DFT results

compound & theory & remark & result \\
\hline
one Ne atom on free-standing monolayer 1H-MoS2 with a vacancy of one Mo and all its six S neighbours & transition-state theory on rev-vdW-DF2 on r²SCAN+rVV10 geometries & not checked against measurements; the empty opening is metastable; rough, by a factor of ten or more; no tunnelling & log10 of the permeation rate per pore in s⁻¹ from the gas at 1 bar and 25 °C -0.4; log10 of the permeation rate per pore in s⁻¹ from the gas at 1 bar and 400 °C 3.7 \\
single neon atom on a suspended single-layer 1H-MoSe$_2$ membrane with one selenium atom missing from its upper side & transition-state theory on HSE06-D3(BJ) on r²SCAN+rVV10 geometries & not checked against measurements; bonds of the sheet break open; new bonds form within the sheet; rough, by a factor of ten or more; no tunnelling & log10 of the permeation rate per pore in s⁻¹ from the gas at 1 bar and 25 °C -93.5; log10 of the permeation rate per pore in s⁻¹ from the gas at 1 bar and 400 °C -37.9 \\
one He atom on free-standing monolayer 1H-WSe2 with one Se vacancy in the upper face & transition-state theory on RPBE-D3(0) on r²SCAN+rVV10 geometries & not checked against measurements; rough, by a factor of ten or more; no tunnelling & log10 of the permeation rate per pore in s⁻¹ from the gas at 1 bar and 25 °C -81.9; log10 of the permeation rate per pore in s⁻¹ from the gas at 1 bar and 400 °C -32.6 \\
single F atom on free-standing graphene with a divacancy whose 4 edge carbons are substituted by N & transition-state theory on rev-vdW-DF2 on r²SCAN+rVV10 geometries & not checked against measurements; the atom probably desorbs more easily than it passes; rough, by a factor of ten or more; no tunnelling & log10 of the rate constant in s⁻¹ for crossing the barrier through the sheet from the landing site at 25 °C -22.6; log10 of the rate constant in s⁻¹ for crossing the barrier through the sheet from the landing site at 400 °C -3.1 \\